Relaxed structures from a DFT study of the reaction Ga-O + H2 → Ga-H + H-O of one molecule with one Ga-O bond in amorphous Ga2O3

They can include metastable forms, forms that only their symmetry keeps from distorting, and reference structures, such as a clean host or a free molecule. Many lattices were held, and may come from another functional. Learned potentials proposed many of the starting structures, and made any amorphous part.

A cell of the film after the reaction (42 Ga, 2 H and 63 O atoms), relaxed in r2SCAN+rVV10:
107
Lattice="11.1142 0.0982 0.0598 0.1027 10.4354 0.2634 0.0527 0.2653 10.5203" pbc="T T T"
Ga 11.143 5.537 0.248
O 9.413 6.272 0.362
O 10.294 9.095 0.467
O 5.639 9.809 0.885
Ga 3.825 9.916 0.89
O 0.549 1.789 1.082
O 7.514 8.083 1.115
Ga 10.61 0.342 1.241
Ga 6.783 6.308 1.249
Ga 9.325 7.783 1.348
Ga 2.569 4.716 1.369
O 5.049 6.816 1.59
O 0.908 5.537 1.823
O 1.143 9.624 1.762
O 3.213 3.03 1.974
Ga 2.074 1.63 2.125
O 3.341 0.164 2.265
O 8.589 2.933 2.395
Ga 6.603 9.184 2.471
O 9.474 10.508 2.821
O 6.407 0.531 2.91
O 7.599 5.888 2.877
O 10.306 7.594 2.888
O 3.287 5.246 3.041
Ga 8.107 1.336 3.09
O 2.388 7.731 3.147
Ga 0.837 6.689 3.305
Ga 4.147 6.965 3.323
Ga 7.751 4.127 3.434
O 5.104 8.653 3.499
O 5.992 3.466 3.641
Ga 4.14 3.661 3.578
Ga 1.848 9.534 3.556
O 1.38 1.014 3.711
O 7.86 8.559 3.736
Ga 4.746 10.409 4.028
H 5.352 6.058 4.051
Ga 9.689 8.974 4.109
O 4.1 1.792 4.365
Ga 7.637 6.886 4.523
O 0.434 8.884 4.646
O 7.851 1.841 4.93
O 0.669 5.65 4.872
Ga 5.948 2.092 4.953
O 3.158 9.79 5.089
O 8.272 4.737 5.17
Ga 2.407 1.321 5.306
O 5.869 0.246 5.548
O 4.064 4.23 5.475
O 3.364 6.654 5.464
O 9.248 7.225 5.475
O 1.735 3.129 5.608
O 9.456 10.033 5.645
Ga 2.284 4.953 5.698
Ga 10.113 5.528 5.851
Ga 5.023 5.764 5.885
O 6.415 6.956 5.869
Ga 3.116 8.294 6.202
Ga 11.213 9.697 6.428
O 0.774 0.803 6.451
Ga 8.197 3.273 6.538
O 10.069 3.743 6.545
Ga 7.91 10.616 6.473
O 6.15 2.942 6.604
Ga 0.373 2.603 6.723
H 5.344 3.482 6.723
O 3.305 0.939 7.045
O 1.543 8.412 7.109
Ga 9.033 7.83 7.325
O 4.56 8.497 7.311
Ga 4.917 10.282 7.274
O 8.417 1.54 7.402
O 7.475 9.025 7.425
O 10.447 6.395 7.521
O 2.074 5.421 7.58
Ga 6.273 7.426 7.739
O 5.353 5.684 7.812
Ga 0.951 6.913 7.983
O 10.23 9.116 7.975
O 7.985 6.71 8.324
Ga 2.077 0.909 8.434
O 1.197 2.575 8.42
O 7.895 3.932 8.383
O 5.612 0.372 8.541
O 4.332 3.481 8.78
Ga 6.077 4.375 9.033
Ga 2.853 4.551 9.01
Ga 8.031 1.961 9.218
Ga 4.888 1.827 9.42
O 0.944 10.242 9.427
Ga 10.018 10.295 9.367
Ga 8.643 5.415 9.463
O 5.826 7.92 9.534
O 10.238 4.487 9.818
O 0.949 7.16 9.827
O 9.881 1.666 9.898
Ga 6.672 9.528 9.901
O 8.193 10.493 9.876
O 3.261 1.122 9.976
O 6.447 2.596 9.987
Ga 0.178 2.898 9.979
O 1.579 4.266 10.367
O 3.598 5.684 10.354
Ga 4.34 7.335 10.444
O 6.961 5.313 10.455
O 3.12 8.704 10.63
Ga 1.223 8.855 10.654

A cell of the film with the gas or its products, at a minimum along the reaction's path (42 Ga, 2 H and 63 O atoms), relaxed in r2SCAN+rVV10:
107
Lattice="10.8116 -0.0692 -0.0352 -0.0692 10.5861 -0.1108 -0.0352 -0.1108 10.7491" pbc="T T T"
Ga 1.735 10.361 -0.114
O 6.158 0.918 0.088
Ga 6.979 2.679 0.241
Ga 0.979 3.147 0.209
Ga 9.77 0.413 0.267
O 4.413 6.567 0.253
O 10.68 9.267 0.277
Ga 2.554 6.439 0.533
O 1.383 5.037 0.8
O 8.548 1.796 0.859
O 7.955 9.771 0.884
Ga 8.002 5.551 1.001
O 4.028 2.24 1.281
O 7.074 7.145 1.251
Ga 4.838 0.445 1.402
Ga 5.26 7.46 1.644
O 1.905 9.907 1.647
O 6.505 3.796 1.737
O 4.761 9.202 1.991
O 0.636 2.994 2.119
O 2.708 7.267 2.217
Ga 8.086 8.42 2.171
O 10.041 0.28 2.288
Ga 0.205 9.351 2.295
Ga 7.935 0.706 2.369
Ga 4.708 3.554 2.387
O 9.813 7.786 2.501
Ga 1.446 4.583 2.606
O 3.282 4.677 2.715
O 8.677 5.067 2.663
O 6.101 1.041 2.762
Ga 2.995 9.112 2.954
Ga 10.37 1.903 3.147
O 5.314 6.4 3.212
Ga 7.487 3.702 3.436
O 7.764 9.778 3.442
O 8.561 2.182 3.562
O 3.684 0.324 3.666
Ga 9.609 6.32 3.74
Ga 3.5 6.37 3.7
O 0.533 5.509 3.867
O 1.168 9.07 3.869
O 5.571 3.695 4.05
O 7.794 7.271 4.183
Ga 5.451 0.308 4.319
O 3.52 8.15 4.508
H 9.699 8.92 4.452
O 0.547 1.329 4.591
Ga 2.4 1.162 4.738
Ga 6.402 6.121 4.72
H 9.756 9.419 5.012
O 7.612 4.721 5.107
Ga 7.633 8.936 5.067
O 3.016 2.77 5.162
O 2.862 5.62 5.236
O 5.867 9.463 5.282
Ga 4.735 3.02 5.573
O 10.089 6.521 5.577
O 5.801 1.51 5.726
Ga 1.044 5.846 5.738
Ga 1.238 9.103 5.671
O 10.053 3.17 6.021
Ga 4.561 8.361 5.988
O 2.508 10.456 5.972
O 5.298 6.639 6.107
Ga 10.418 1.373 6.226
Ga 8.545 3.95 6.502
O 8.654 0.6 6.579
O -0.033 10.12 6.617
O 1.533 7.586 6.659
O 8.138 8.456 6.762
Ga 3.637 5.506 6.896
Ga 7.01 1.248 7.123
O 4.738 4.046 7.114
Ga 9.202 6.977 7.119
O 1.659 4.957 7.296
O 0.999 1.827 7.524
O 7.341 3.038 7.614
O 3.908 8.897 7.617
O 8.986 5.278 7.745
Ga 9.301 9.716 7.664
Ga 2.227 0.501 7.787
Ga 1.273 3.479 8.231
O 6.424 0.016 8.305
O 3.861 1.196 8.33
Ga 2.314 7.92 8.328
O 3.616 6.503 8.438
O 9.997 7.993 8.415
Ga 6.068 4.17 8.457
O 6.494 5.883 8.802
O 1.697 9.687 8.834
Ga 4.64 10.15 8.798
O 8.868 -0.133 9.384
O 10.678 3.552 9.447
Ga 5.194 6.978 9.351
Ga 9.34 4.752 9.463
O 2.404 3.126 9.735
O 5.488 3.13 9.842
O 5.649 8.727 9.78
Ga 7.075 10 9.945
Ga 3.93 2.115 10.046
O 1.557 7.274 9.985
Ga 10.53 7.584 10.12
O 7.916 4.134 10.422
O 3.663 0.07 10.575
O 0.616 1.168 10.685
O 9.46 6.182 10.65

A cell of the film with the gas or its products, at a minimum along the reaction's path (42 Ga, 2 H and 63 O atoms), relaxed in r2SCAN+rVV10:
107
Lattice="10.8116 -0.0692 -0.0352 -0.0692 10.5861 -0.1108 -0.0352 -0.1108 10.7491" pbc="T T T"
O 9.566 6.165 -0.044
Ga 0.984 3.168 0.053
O 6.123 0.89 0.15
Ga 9.792 0.422 0.251
Ga 6.944 2.642 0.275
O 4.492 6.493 0.283
O 10.649 9.243 0.271
Ga 2.646 6.48 0.489
O 1.565 5.025 0.639
O 8.533 1.759 0.848
Ga 8.036 5.53 1.028
O 7.844 9.704 1.049
O 3.975 2.193 1.267
O 7.129 7.125 1.314
Ga 4.804 0.403 1.448
O 1.899 9.832 1.641
O 6.456 3.784 1.739
Ga 5.321 7.426 1.659
O 0.338 3.288 1.834
O 4.738 9.143 1.997
O 10.051 0.322 2.226
O 2.709 7.197 2.231
Ga 0.172 9.354 2.292
Ga 7.958 0.659 2.406
Ga 4.664 3.514 2.355
Ga 8.072 8.385 2.389
Ga 1.418 4.668 2.454
O 9.835 7.754 2.475
O 8.632 5.075 2.726
O 6.136 0.956 2.781
O 3.234 4.587 2.786
Ga 10.275 2.073 2.867
Ga 2.974 9.057 2.965
O 5.352 6.354 3.246
O 8.54 2.238 3.51
Ga 7.399 3.715 3.45
O 8.027 9.847 3.619
O 3.758 0.292 3.664
Ga 3.532 6.31 3.709
Ga 9.645 6.33 3.734
O 0.563 5.513 3.818
O 0.976 1.618 3.922
O 1.093 9.075 3.88
O 5.51 3.527 4.027
O 7.849 7.387 4.232
Ga 5.506 0.29 4.354
H 0.376 0.93 4.373
O 3.509 8.111 4.5
H 10.088 0.463 4.747
Ga 2.573 1.199 4.738
Ga 6.463 6.254 4.776
O 7.511 4.709 5.142
O 2.903 5.578 5.26
Ga 7.752 9.159 5.288
O 5.895 9.42 5.275
O 3.028 2.695 5.558
Ga 4.777 3.026 5.646
O 10.107 6.457 5.574
Ga 1.081 5.821 5.705
Ga 1.093 9.04 5.68
O 5.782 1.472 5.781
O 2.334 10.434 5.91
Ga 4.556 8.345 5.975
O 9.92 2.945 6.061
O 5.304 6.653 6.143
Ga 10.12 1.106 6.206
Ga 8.464 3.848 6.482
O 8.385 0.287 6.604
O 1.533 7.535 6.647
O 10.568 9.798 6.614
Ga 3.615 5.461 6.945
O 8.066 8.269 6.871
Ga 9.207 6.847 7.121
Ga 6.878 1.161 7.239
O 4.805 4.081 7.156
O 1.61 4.885 7.262
O 0.814 1.641 7.44
O 3.866 8.886 7.59
Ga 2.209 0.488 7.742
O 7.315 2.939 7.668
O 8.953 5.157 7.723
Ga 9.23 9.479 7.829
Ga 1.152 3.329 8.035
O 3.855 1.122 8.301
Ga 2.289 7.916 8.314
O 6.366 -0.073 8.425
Ga 6.093 4.137 8.519
O 3.594 6.482 8.472
O 9.984 7.804 8.492
O 6.531 5.852 8.838
O 1.663 9.681 8.8
Ga 4.581 10.07 8.845
O 10.636 3.482 9.337
Ga 5.206 6.923 9.358
O 8.733 10.346 9.356
O 2.357 3.01 9.548
Ga 9.308 4.682 9.456
O 5.454 3.078 9.862
O 5.595 8.66 9.851
Ga 3.889 2.061 10.01
O 1.601 7.353 10.028
Ga 7.014 9.928 10.09
Ga 10.551 7.499 10.209
O 7.889 4.101 10.447
O 3.639 0.022 10.58
Ga 1.678 10.194 10.623
O 0.635 1.146 10.684

A cell of the film after the reaction (42 Ga, 2 H and 63 O atoms), relaxed in r2SCAN+rVV10:
107
Lattice="10.8116 -0.0692 -0.0352 -0.0692 10.5861 -0.1108 -0.0352 -0.1108 10.7491" pbc="T T T"
O 9.49 6.255 -0.062
O 0.641 1.246 0.008
Ga 0.933 3.164 0.051
O 6.128 0.848 0.16
Ga 9.766 0.408 0.293
Ga 6.924 2.612 0.321
O 4.435 6.498 0.267
O 10.689 9.243 0.308
Ga 2.591 6.472 0.506
O 1.499 5.028 0.677
O 8.509 1.736 0.889
O 7.904 9.708 1.031
Ga 7.997 5.556 1.055
O 3.981 2.132 1.348
O 7.076 7.133 1.326
Ga 4.836 0.37 1.46
Ga 5.256 7.384 1.675
O 1.926 9.936 1.691
O 6.424 3.703 1.816
O 0.168 3.299 1.854
O 4.737 9.123 2.002
O 2.729 7.193 2.249
O 10.066 0.278 2.295
Ga 8.085 8.377 2.334
Ga 0.188 9.316 2.31
Ga 4.627 3.469 2.446
Ga 8.004 0.659 2.46
H 1.803 1.027 2.535
Ga 1.36 4.584 2.471
O 9.838 7.727 2.477
O 8.605 5.056 2.722
O 6.173 0.919 2.823
O 3.174 4.547 2.844
Ga 10.432 1.947 3.03
Ga 3.004 9.032 2.998
O 5.304 6.272 3.23
O 1.533 1.628 3.275
Ga 7.433 3.635 3.455
O 8.607 2.198 3.597
O 8.069 9.794 3.634
Ga 9.624 6.295 3.719
O 3.804 0.214 3.767
O 0.548 5.494 3.839
Ga 3.493 6.257 3.767
O 1.146 9.031 3.868
O 5.467 3.522 4.116
O 7.82 7.3 4.17
Ga 5.537 0.29 4.413
O 3.519 8.049 4.542
Ga 2.538 1.134 4.744
H 10.671 1.236 4.691
Ga 6.446 6.138 4.727
O 7.565 4.644 5.116
Ga 7.688 8.939 5.186
O 5.901 9.402 5.3
O 2.881 5.561 5.367
O 2.915 2.624 5.646
O 10.059 6.472 5.565
Ga 4.677 2.992 5.702
Ga 1.04 5.876 5.695
Ga 1.084 9.043 5.67
O 5.748 1.476 5.843
Ga 4.608 8.246 6.004
O 2.266 10.45 5.964
Ga 10.167 1.159 6.186
O 5.477 6.645 6.154
O 10.4 9.786 6.307
O 10.015 3.096 6.411
Ga 8.429 3.937 6.566
O 8.477 0.535 6.71
O 1.468 7.552 6.671
O 8.055 8.34 6.863
Ga 3.31 5.222 7.136
Ga 9.232 6.941 7.131
O 4.686 4.033 7.23
Ga 6.879 1.226 7.284
O 1.419 4.864 7.287
O 0.705 1.534 7.569
O 3.887 8.861 7.597
O 7.261 3.022 7.704
Ga 9.2 9.62 7.738
Ga 2.238 0.574 7.786
Ga 0.625 3.33 7.844
O 8.917 5.271 7.771
O 3.894 1.139 8.32
Ga 2.286 7.951 8.31
O 6.394 -0.07 8.417
O 10.017 7.942 8.448
O 3.533 6.462 8.465
Ga 5.991 4.139 8.576
O 1.652 9.712 8.783
Ga 4.598 10.079 8.841
O 6.479 5.832 8.902
Ga 5.151 6.93 9.344
O 10.502 3.491 9.398
O 8.755 10.332 9.367
Ga 9.208 4.739 9.5
O 2.303 2.966 9.596
O 5.596 8.657 9.836
O 5.422 3.052 9.925
O 1.579 7.369 10.027
Ga 3.827 2.064 10.069
Ga 7.031 9.91 10.075
Ga 10.527 7.548 10.164
O 7.835 4.112 10.517
O 3.634 0.01 10.582
Ga 1.671 10.197 10.623

A cell of the film with the gas or its products, at a minimum along the reaction's path (42 Ga, 2 H and 63 O atoms), relaxed in r2SCAN+rVV10:
107
Lattice="10.7767 0.0736 0.2596 0.0737 10.7479 0.222 0.2595 0.2242 10.6648" pbc="T T T"
Ga 5.086 0.131 0.179
O 7.609 2.392 0.336
Ga 7.152 6.995 0.451
O 1.886 3.017 0.815
O 5.46 6.38 0.815
O 10.168 9.256 0.876
Ga 10.004 5.468 1.343
Ga 8.245 9.903 1.329
O 5.168 3.548 1.592
H 1.987 10.674 1.628
H 1.259 0.121 1.709
O 6.425 10.36 1.697
Ga 8.693 2.361 1.802
O 4.091 0.597 1.925
O 9.968 3.712 1.859
O 2.209 8.021 1.896
O 7.797 8.08 1.852
Ga 0.384 8.392 1.906
O 8.945 0.545 2.125
Ga 0.905 3.091 2.341
Ga 5.229 5.263 2.259
O 10.448 6.788 2.524
Ga 4.29 2.285 2.667
O 5.042 8.194 3.021
Ga 5.105 10.062 3.107
O 3.76 5.682 3.226
O 0.365 1.576 3.275
O 7.843 2.965 3.344
O 0.909 4.6 3.431
O 6.689 5.744 3.351
Ga 6.81 7.63 3.37
Ga 3.254 7.531 3.461
O 2.75 2.815 3.571
O 10.732 9.374 3.686
Ga 9.847 0.287 3.761
O 5.378 2.19 4.218
Ga 2.576 4.598 4.227
Ga 7.856 4.559 4.264
Ga 10.841 6.238 4.303
O 2.733 9.147 4.283
O 1.841 6.684 4.561
O 9.1 5.765 4.73
O 8.267 0.469 4.775
Ga 1.462 1.577 4.841
O 7.635 8.362 4.822
Ga 7.206 2.01 4.924
O 5.284 10.185 4.949
Ga 0.937 8.955 5.022
O 2.891 0.612 5.466
O 0.287 10.754 5.476
Ga 4.598 1.233 5.621
O 10.457 7.62 5.733
O 0.782 2.985 5.758
O 7.644 3.597 5.836
Ga 8.688 7.232 5.909
O 4.2 7.46 5.914
Ga 7.123 9.946 5.945
O 2.955 4.81 6.013
Ga 3.652 9.381 5.957
O 6.372 0.943 6.396
Ga 2.55 6.667 6.35
O 1.874 8.61 6.657
O 5.629 5.02 6.891
Ga 9.959 0.232 6.993
Ga 5.731 6.924 6.976
O 7.64 6.401 7.143
O 6.295 8.732 7.071
O 4.372 2.27 7.209
Ga 4.103 4.063 7.228
O 8.627 9.797 7.21
Ga 10.77 3.373 7.58
Ga 7.38 4.462 7.572
O 4.102 10.006 7.732
O 9.74 1.815 7.857
O 1.605 6.391 7.918
O 9.366 4.545 8.143
Ga 5.817 1.55 8.189
Ga 0.877 8.149 8.213
O 7.252 2.699 8.482
O 1.264 3.604 8.647
O 10.858 10.025 8.614
O 4.883 7.312 8.668
O 9.869 7.665 8.772
Ga 5.625 9.063 8.776
O 3.747 4.562 8.941
Ga 8.701 9.153 8.935
Ga 2.995 10.206 9.134
Ga 9.713 5.914 9.302
O 6.24 10.735 9.328
Ga 2.071 5.266 9.381
Ga 8.697 1.881 9.455
O 6.479 4.909 9.544
O 1.843 0.714 9.606
O 1.967 8.712 9.64
O 7.254 8.332 9.701
Ga 4.883 5.855 9.792
O 5.07 2.028 10.044
Ga 1.365 2.459 10.072
O 8.773 10.702 10.134
O 0.441 5.719 10.181
Ga 10.908 10.791 10.328
O 10.379 1.858 10.517
Ga 6.246 3.369 10.517
O 4.286 9.554 10.49
O 3.213 6.236 10.657
O 8.727 5.951 10.943
Ga 3.18 8.025 10.888

A cell of the film after the reaction (42 Ga, 2 H and 63 O atoms), relaxed in r2SCAN+rVV10:
107
Lattice="10.7767 0.0736 0.2596 0.0737 10.7479 0.222 0.2595 0.2242 10.6648" pbc="T T T"
Ga 5.01 0.207 0.204
O 8.523 5.805 0.348
Ga 2.984 7.833 0.251
O 7.693 2.435 0.353
Ga 7.152 7.017 0.494
O 10.018 8.851 0.715
O 1.952 3.038 0.837
O 5.465 6.398 0.851
H 0.915 10.223 1.12
Ga 8.064 9.973 1.347
Ga 10.084 5.524 1.404
O 5.21 3.554 1.616
Ga 8.797 2.356 1.798
O 6.324 10.481 1.761
O 3.975 0.623 1.948
O 10.032 3.747 1.862
O 2.291 8.04 1.925
O 7.71 8.16 1.893
Ga 0.5 8.562 1.877
O 9.002 0.493 2.077
Ga 5.246 5.264 2.288
Ga 0.959 3.111 2.357
O 10.556 6.886 2.529
Ga 4.285 2.306 2.672
O 5.032 8.225 3.059
Ga 4.997 10.096 3.149
O 0.393 1.58 3.268
O 7.92 2.96 3.339
O 3.789 5.687 3.268
O 0.932 4.638 3.438
O 6.711 5.76 3.372
Ga 6.782 7.653 3.425
Ga 3.278 7.536 3.494
O 2.759 2.844 3.601
O 10.74 9.398 3.701
Ga 9.86 0.307 3.766
O 5.396 2.197 4.215
Ga 2.582 4.627 4.268
Ga 7.907 4.567 4.251
Ga 10.885 6.303 4.292
O 2.751 9.172 4.304
O 1.88 6.709 4.605
O 8.247 0.46 4.715
O 9.14 5.795 4.699
Ga 1.486 1.6 4.848
Ga 7.226 2.024 4.908
O 7.646 8.373 4.858
Ga 0.955 8.995 5.04
O 5.282 10.207 4.981
O 2.912 0.644 5.496
O 0.303 10.786 5.512
Ga 4.631 1.25 5.642
O 0.814 3.016 5.769
O 7.67 3.615 5.827
O 10.483 7.652 5.757
Ga 8.718 7.233 5.899
O 4.238 7.497 5.96
Ga 3.674 9.414 5.974
Ga 7.181 9.977 5.977
O 2.983 4.842 6.051
O 6.417 0.971 6.406
Ga 2.59 6.702 6.389
O 1.884 8.671 6.687
O 5.671 5.053 6.924
Ga 5.783 6.959 7.015
Ga 10.095 0.264 7.11
O 6.385 8.761 7.122
O 4.426 2.301 7.221
Ga 4.145 4.091 7.248
O 7.69 6.419 7.158
O 8.702 9.891 7.261
Ga 10.811 3.426 7.594
Ga 7.423 4.476 7.575
O 4.163 10.01 7.732
O 9.796 1.871 7.896
O 1.626 6.451 7.944
Ga 5.873 1.589 8.203
O 9.402 4.6 8.153
Ga 0.911 8.207 8.249
O 7.31 2.73 8.515
O 1.272 3.685 8.679
O 4.934 7.343 8.703
Ga 5.665 9.102 8.81
O 10.891 10.078 8.783
O 9.902 7.737 8.917
O 3.773 4.601 8.953
Ga 8.706 9.247 8.98
Ga 3.052 10.238 9.121
Ga 9.726 5.94 9.346
Ga 2.099 5.322 9.401
O 6.244 10.784 9.369
O 1.973 0.845 9.452
Ga 8.78 1.878 9.499
O 6.534 4.955 9.582
O 2.017 8.756 9.674
Ga 4.918 5.87 9.812
O 7.284 8.38 9.755
O 5.104 2.102 10.062
Ga 1.444 2.505 10.071
O 0.472 5.791 10.211
O 8.76 10.741 10.227
Ga 0.361 10.706 10.311
Ga 6.326 3.401 10.537
O 4.321 9.587 10.501
O 10.469 1.853 10.57
O 3.244 6.27 10.669
H 10.158 8.299 10.793
